First-principles data

Crystal	Space group	Method	Permittivity at 633 nm (ε1)	Permittivity at 633 nm (ε2)
Sc₂RuAuC	No. 123	DFT (r2SCAN)	-3.3	12
GdCdSn₂	No. 123	DFT (r2SCAN)	-9.3	17
Y₂MgCu₃	No. 164	DFT (r2SCAN)	-5.5	9.4
Ba₃Pd₄In₂	No. 12	DFT (r2SCAN)	-2.0	12